Compound	Case	Functional	Remark	Result
a C dangling bond (backed by three Si) near the interface of nitrided SiO2 on 4H-SiC(11-20)	0.7 Å into the 4H-SiC from interface 2, total charge 0, reaction: C• + H2 → C-H + H	r²SCAN+rVV10	one path at one site in one model; the same calculation in HSE06 missed its lab check	ΔE‡ (forward) 0.58 eV; reverse activation energy 0.43 eV; EFS − EIS 0.15 eV
dangling bond on an N atom bonded to two Si atoms close to the interface of nitrided SiO2 with Si(110)	0.3 Å into the amorphous SiO2 from interface 2, total charge +1, reaction: among the atoms of N-H + H on an anion, a step that breaks Si-Si, Si-H, Si-H and N-H and forms Si-N, Si-Si and H-H	HISS	one path at one site in one model; a more direct path may be much lower; a lower spin state wasn't relaxed; not checked against measurements	ΔE‡ (forward) 2.20 eV; reverse activation energy 1.76 eV
dangling bond of Si3≡Si• type near the Si(001)/Al2O3 interface	0.9 Å into the Si from interface 1, the upper (001) face of Si against Al2O3, total charge 0, reaction: Si• + HF → Si-F + H	hybrid DFT (HSE06)	one path at one site in one model; the start was held apart, and is no minimum; the released atom ends up bonded, not free; more than one step, with one saddle converged; the path dips below its start; not checked against measurements	ΔE‡ (forward) 0.61 eV
oxygen atom at a regular site near the amorphous Al2O3/amorphous In3GaZn2O8 interface	3.2 Å into the amorphous Al2O3 from interface 2, total charge +1, reaction: O-H → H on another O, sought towards the channel's middle	HISS	one path at one site in one model; the bonds that change differ from those named; not checked against measurements	ΔE‡ (forward) 1.13 eV
regular Si-Si bond near the SiO2/Si0.75Ge0.25(001) interface with Si0.75Ge0.25 strained to Si	1.6 Å into the Si0.75Ge0.25 from interface 1, total charge 0, reaction: Si-Si + NH3 → Si-NH2 + H-Si	RPBE	one path at one site in one model; the start differs between HSE06 and r2SCAN; not checked against measurements	ΔE‡ (forward) 2.39 eV; EFS − EIS 0.87 eV
N dangling bond (backed by two Si) near the interface of Si3N4 on the polar faces of GaN	2.4 Å into the amorphous Si3N4 from interface 2, the N face, (000-1), of GaN against Si3N4, total charge 0, reaction: N• + H2 → N-H + H	hybrid DFT (HSE06)	one path at one site in one model; the released atom ends up bonded, not free; not checked against measurements	ΔE‡ (forward) 0.94 eV
V_O defect in the interface region of a-SiO2 on a-InGaZnO4, interface model 2	6.6 Å into the amorphous InGaZnO4 from interface 1, total charge +2, reaction: H in the O vacancy + H on a nearby anion → the vacancy + H2	hybrid DFT (HSE06)	one path at one site in one model; the reactants have a lower arrangement; not checked against measurements	ΔE‡ (forward) 1.46 eV
trivalent silicon defect (neighbors: 2 Ge + 1 Si) near the interface of Si-lattice-matched strained Si0.75Ge0.25(001) with a HfO2-on-SiO2 dielectric	0.6 Å into the Si0.75Ge0.25 from interface 4, the lower (001) face of Si0.75Ge0.25 against SiO2, total charge 0, reaction: Si-H → bare Si + H in a nearby bond	hybrid DFT (HSE06)	one path at one site in one model; this method missed its lab check	ΔE‡ (forward) 2.56 eV; reverse activation energy 0.84 eV; EFS − EIS 1.72 eV
regular Si-O bond near the interface of monoclinic HfO2(001) on amorphous SiO2	0.6 Å into the amorphous SiO2 from interface 1, total charge 0, reaction: Si-O + H2 → Si-H + H-O	HISS	one path at one site in one model; the bonds that change differ from those named; may include a change elsewhere in the stack; more than one step, with one saddle converged; not checked against measurements	ΔE‡ (forward) 2.37 eV; reverse activation energy 1.33 eV
N vacancy near the Si3N4/Al0.25Ga0.75N interface, polar faces of Al0.25Ga0.75N	1.2 Å into the amorphous Si3N4 from interface 1, the metal face, (0001), of Al0.25Ga0.75N against Si3N4, total charge +1, reaction: the N vacancy + H2 → 2 H on its cations	HISS	one path at one site in one model; not checked against measurements	ΔE‡ (forward) 0.49 eV; reverse activation energy 2.55 eV; EFS − EIS -2.07 eV
Si DB with N_2O backbonding near the Si4O5N2/Si(001) interface	1.9 Å into the amorphous Si4O5N2 from interface 1, total charge 0, reaction: Si-H + H2O → Si-OH + H2	hybrid DFT (HSE06)	one path at one site in one model; not checked against measurements	ΔE‡ (forward) 1.91 eV; reverse activation energy 2.43 eV; EFS − EIS -0.52 eV